{"compound": "MoPdV2", "space_group": "#123", "method": "r²SCAN", "mean local plus induced spin moment per V atom [μ_B]": 0.80}
{"compound": "AgBi2PuO8", "space_group": "C2/m", "method": "r²SCAN", "first-neighbor distance r(Pu–O) [Å]": 1.83, "first-neighbor distance r(Ag–O) [Å]": 2.03, "first-neighbor distance r(Bi–O) [Å]": 2.18}
{"compound": "Cl8Cu2MnRb", "space_group": "#2", "method": "r²SCAN+U+rVV10", "mean Bader basin volume V_Bader of Rb [Å³]": 28.2, "mean Bader basin volume V_Bader of Cu [Å³]": 11.2, "mean Bader basin volume V_Bader of Mn [Å³]": 9.4, "mean Bader basin volume V_Bader of Cl [Å³]": 28.5}
{"compound": "AlGa2Gd3Ge2Ir", "space_group": "#38", "method": "r²SCAN", "ΔH_f [eV/atom]": -0.88}
{"compound": "CsPb", "space_group": "#142", "method": "r²SCAN", "m_h (∥ ab) [m_0]": 0.97, "m_h* (∥ c) [m_0]": 0.52}
{"compound": "MoN", "space_group": "#62", "method": "r²SCAN", "elastic modulus c44 [GPa]": 175, "elastic modulus c55 [GPa]": 256, "elastic modulus c66 [GPa]": 290}
{"compound": "Ag2Au5Ca4", "space_group": "#10", "method": "r²SCAN", "intraband plasma frequency [eV]": 4.69, "rms band velocity at the Fermi level [×10⁵ m/s]": 7.77, "figure of merit ρ_0λ [×10⁻¹⁶ Ω m²]": 18.4, "minimum plasma frequency [eV]": 4.36, "maximum plasma frequency [eV]": 5.21, "resistivity–mean free path product along the best axis [×10⁻¹⁶ Ω m²]": 15.1}
{"compound": "Ca2O6RuY", "space_group": "#7", "method": "r²SCAN", "electron effective mass along a [m_0]": 6.4, "m_e*[010] [m_0]": 7.6, "effective electron mass along c* [m_0]": 16}
{"compound": "Au6MgZn12", "space_group": "#148", "method": "r²SCAN", "absorption cross section per particle volume (C_abs/V) for a small sphere immersed in water, 400 to 700 nm [μm²/μm³]": 9.8, "absorption cross section per particle volume (C_abs/V) for a small sphere immersed in water, 700 to 1350 nm [μm²/μm³]": 2.8}
{"compound": "BiBrHgO2", "space_group": "#11", "method": "r²SCAN+rVV10", "m_e* [m_0]": 0.76}
{"compound": "Cu3Te3Tl", "space_group": "#148", "method": "r²SCAN+rVV10", "ε′(633 nm)": 2.7, "ε_2 at 633 nm": 3.1}
{"compound": "Na3Rh2S6V", "space_group": "#12", "method": "r²SCAN", "m_e* [m_0]": 3.30}
{"compound": "NdRb3S6Tb2", "space_group": "#12", "method": "r²SCAN+rVV10", "m_e*[010] [m_0]": 0.50, "electron effective mass along a [m_0]": 0.50, "effective electron mass along c* [m_0]": 0.69}
{"compound": "Ba3Ca5", "space_group": "P4mm", "method": "r²SCAN", "volume [A^3/atom]": 51.3}
{"compound": "CaCu4Ga", "space_group": "#65", "method": "r²SCAN", "first-neighbor distance r(Cu–Ga) [Å]": 2.50, "NN Cu–Cu separation [Å]": 2.51, "first-neighbor distance r(Ca–Cu) [Å]": 2.93}
{"compound": "GaLaPt2Sc", "space_group": "#119", "method": "r²SCAN", "5d-projected electron count per La site in the occupied bands": 2.0, "La 5d-band center vs. E_F (occupied states) [eV]": -2.73, "4f-projected electron count per La site in the occupied bands": 0.2, "La 4f-band center vs. E_F (occupied states) [eV]": -2.24, "3d-projected electron count per Sc site in the occupied bands": 1.8, "Sc 3d-band center vs. E_F (occupied states) [eV]": -2.63}
{"compound": "F6SrV", "space_group": "#2", "method": "HSE", "maximum absolute local magnetic moment on V (atomic-sphere integration) [μ_B]": 0.77}
{"compound": "B2NiTi2", "space_group": "#127", "method": "r²SCAN", "lightness in the CIE L*a*b* color space": 77, "CIELAB red-green coordinate a*": -3, "CIELAB b*": -1, "chroma C*": 4}
{"compound": "Ge2Si2Zr5", "space_group": "#64", "method": "r²SCAN", "average partial charge on zirconium by Bader partitioning [e]": 1.35, "average partial charge on germanium by Bader partitioning [e]": -1.69, "average partial charge on silicon by Bader partitioning [e]": -1.69}
{"compound": "ScPd7As2", "space_group": "I4/mmm", "method": "r²SCAN", "density of states at the Fermi level [per eV per atom]": 0.40}
{"compound": "GaSc2Zn3", "space_group": "#69", "method": "r²SCAN", "saturation magnetic polarisation J_s [T]": 0.062, "spin polarization P at the Fermi energy [%]": 17}
{"compound": "Ag2CaCl6Cs2", "space_group": "#12", "method": "r²SCAN+rVV10", "ΔH_f [eV/atom]": -1.84}
{"compound": "PrAu2Al2", "space_group": "P4/nmm", "method": "r²SCAN", "intraband plasma frequency [eV]": 5.16, "rms band velocity at the Fermi level [×10⁵ m/s]": 6.61, "figure of merit ρ_0λ [×10⁻¹⁶ Ω m²]": 13.0, "minimum plasma frequency [eV]": 4.10, "maximum plasma frequency [eV]": 5.61, "resistivity–mean free path product along the best axis [×10⁻¹⁶ Ω m²]": 11.1}
{"compound": "AuGaSc2", "space_group": "#225", "system": "197Au Mössbauer parameters", "method": "r²SCAN", "Mössbauer quadrupole splitting of gold [mm/s]": 0.00}